Simulation summary

With ωB97X-D3(BJ), we obtain for the transition state of the gas-phase silylation MoHCp(CO)3 + Si2H6 → Mo(SiH3)Cp(CO)3 + SiH4 (singlet path) a bond-breaking Mo···H distance of 1.87 angstrom, a Mayer bond order of the breaking Mo–H bond of 0.38, a length of the breaking Si–Si bond of 2.58 angstrom, a Si-Si Mayer bond order (breaking bond) of 0.53, an incipient Mo–Si bond distance of 3.32 angstrom and a Mo–Si Mayer bond order (forming bond) of 0.25.
With ωB97X-D3(BJ), we obtain for the reactant complex of the gas-phase protolysis MoH2(EtCp)2 + CH3OH → MoH(CH3O)(EtCp)2 + H2 (singlet) a Mo-H bond length (bond that breaks during the reaction) of 1.67 angstrom, a Mayer bond order (MBO) of the Mo–H bond cleaved during the reaction of 0.84, a H-O bond length (bond that breaks during the reaction) of 0.97 angstrom, a Mayer bond order (MBO) of the H–O bond cleaved during the reaction of 0.89, a molybdenum–oxygen distance for the bond that the reaction forms of 3.79 angstrom and a Mayer bond order of the Mo–O bond formed in the reaction of 0.00.